Calculated properties

orthorhombic MoReS2Te2 [Imm2, No. 44], neutral sulfur antisite on the molybdenum site (SMo), 24-atom cell, chemical potentials of the pure elements
functional: PET-OMAD-S (machine-learned potential)
defect formation enthalpy ΔH_f: 3.2 eV

B2 CoFe, neutral cobalt antisite on the iron site (CoFe), supercell of 32 atoms
functional: PW91
D(E) averaged from about 0.4 eV below to about 0.4 eV above E_F: 0.834 states/eV per atom
near-E_F spin polarization: -63.98 %
total spin magnetic moment of the cell: 69.84 μB
maximum spin magnetic moment on a single atom: 2.697 μB